[r2SCAN meta-GGA] SnPbGe2 (Pmc21, #26): enthalpy of formation = 0.15 eV atom⁻¹
[MACE-MPA-0 (machine-learned potential)] Ni2Zn (Immm, #71): enthalpy of formation = -0.13 eV atom⁻¹
[MACE-MPA-0 (machine-learned potential)] MgPtSn (F-43m) (remark: without LO-TO splitting): highest optical phonon frequency at Γ = 211 cm⁻¹
[PET-OMat-S (machine-learned potential)] CsMnC3N3 (Fm-3m, #225), -2.25% uniaxial deformation along [111], cell otherwise fixed: E(ε) − E(0) = 2.617 meV per atom, applied uniaxial stress (σ > 0 for tension) = -2.367 GPa
[rev-vdW-DF2] NaHS (Aem2, #39), cell parameters taken from AgHS: electron band mass = 0.36 m0
[BLYP] Pb3HgTe4 (P4/mmm, #123): cell volume per atom = 37.2 Å^3/atom
[DFT (PBEsol)] EuAgSeF (P4/nmm, #129) (remark: doubtful: the average over energy may be far from the value at the Fermi level itself, and can even change the other way): electronic DOS in a window of about ±0.2 eV centered on the Fermi energy = 2.553 states/eV per atom
[DFT (PBEsol)] W2GaC (P63/mmc, #194): electronic DOS in a window of about ±0.2 eV centered on the Fermi energy = 0.527 states/eV per atom, isotropic shear modulus μ (Hill approximation) = 101.2 GPa, polycrystalline Young's modulus (Hill) = 263.5 GPa, C11 = 323.9 GPa, C12 = 114.3 GPa, C13 = 206.6 GPa
[DFT (PBEsol)] Al6NP4As (P3m1): calculated electronic band gap = 0.19 eV
[r2SCAN-L] Ti7CoCu8 (Pmm2), +3% uniaxial strain along [001]: electronic DOS in a window of about ±0.4 eV centered on the Fermi energy = 0.661 states/eV per atom
[r2SCAN meta-GGA] MgZnSe2 (P3m1): cell volume per atom = 24.5 Å^3/atom
[DFT-LDA] Ta2NbSe4 (Pm, #6): electronic DOS in a window of about ±0.4 eV centered on the Fermi energy = 0.436 states/eV per atom